Simulation summary

Within r2SCAN, HfN2 (No. 205) is found to have an E_f of -0.95 eV atom⁻¹.